Computed values

compound & space group & functional & remark & computed band gap [eV] \\
\hline
AsTe & C2 & HSE06 & - & 1.11 \\
ZrF4 & I41/amd & HSE06 & - & 8.06 \\
BaV4F12 & I4/mmm & HSE06 & - & 0.00 \\
Ca4PdN2 & Cmcm & HSE06 & - & 0.76 \\
triclinic LaFe$_{2}$SnO$_{6}$ & #1 & HSE06 & - & 1.74 \\
trigonal KTlMo$_{2}$O$_{8}$ & #164 & HSE06 & - & 4.69 \\
GdAgSn & P63mc & HSE06 & - & 0.00 \\
Al$_{3}$PrBr$_{12}$ & P3$_{1}$21, no. 152 & HSE06 & 4f levels left out & 4.61 \\